Simulation summary

[DFT (r2SCAN)] Pd₄Al₃Ga₃ [Pm, monoclinic], Pm ordered phase, 61% dissimilar pairs: volume = 16.0 Å^3/atom
[DFT (r2SCAN)] FeCoNi₃ [Imm2, orthorhombic]: volume = 10.8 Å^3/atom
[PET-MAD-S 1.6 (machine-learned potential)] MgRuAl [Amm2]: frequency of the lowest Γ-point optical mode (negative values denote imaginary frequencies) = 77.38 1/cm
[DFT (r2SCAN)] HgZn₅S₅Se [P3m1, trigonal]: bulk modulus = 72 GPa
[PET-OMat-S+D3(BJ) (machine-learned potential)] SbAsTe₃ [Pm, monoclinic], Pm ordered phase, 50% dissimilar pairs: ΔE vs. P21/m order = 2.930 meV per atom
[DFT (LDA)] PbZn₃Se₄ [R3m, rhombohedral]: calculated VBM–CBM gap = 0.70 eV
[WC] Nb₃WPt₄Si₄ [Pm, monoclinic] (remark: doubtful: it includes the strain energy of another functional's geometry): heat of formation = -0.71 eV/atom
[DFT (r2SCAN)] Ba₂SiO₄ [P2₁/m, monoclinic], ε_biax = -1.2% in the (100) plane: electron effective mass = 0.47 m_e